Calculated properties

* VCr₃ in Fm-3m, cubic: MACE-MPA-0 (machine-learned potential) atomic volume 12.1 Å^3/atom